First-principles data

formula, case, method, remark, result
clean Cu(111), "ordered monolayer of the carboxylic acid C7HF5O2 (R-COOH → RCOO* + ½ H2, R = pentafluorophenyl), 3.64 molecules per nm², 2 per cell", BEEF-vdW on rev-vdW-DF2 geometries, this kind of calculation missed its lab check; such changes were mostly too negative, change in work function on coating 0.42 eV
pristine α-Al2O3(0001), "ordered monolayer of the phosphonic acid C12H11O3P (R-PO(OH)2 → RPO3H* + H*, R = biphenyl-4-yl, H* on a surface anion), 3.41 molecules per nm², 2 per cell", r2SCAN+rVV10 on rev-vdW-DF2 geometries, "this kind of calculation missed its lab check; such changes were mostly too negative; protons moved, so the layer isn't quite the equation's product; includes a rearrangement of the surface", "change in work function on coating (the step in the vacuum level, with no band bending) -1.16 eV"
pristine (001) facet of monoclinic-phase HfO2, "ordered monolayer of the sulfonic acid C12H26O3S (R-SO3H → RSO3* + H*, R = dodecyl, H* on a surface anion), 3.79 molecules per nm², 1 per cell", rev-vdW-DF2, this kind of calculation missed its lab check; such changes were mostly too negative, "change in work function on coating (the step in the vacuum level, with no band bending) -1.29 eV"
clean Mo(110), "ordered monolayer of the carboxylic acid C13H10O2 (R-COOH → RCOO* + ½ H2, R = biphenyl-4-yl), 4.09 molecules per nm², 2 per cell", rev-vdW-DF2, "this kind of calculation missed its lab check; such changes were mostly too negative; a carboxylate has bent over, and binds through its carbon too", change in work function on coating -0.94 eV
bare W(110), "ordered monolayer of the thiol C2H6S (R-SH → RS* + ½ H2, R = ethyl), 4.04 molecules per nm², 2 per cell", rev-vdW-DF2, this kind of calculation missed its lab check; such changes were mostly too negative, change in work function on coating -2.08 eV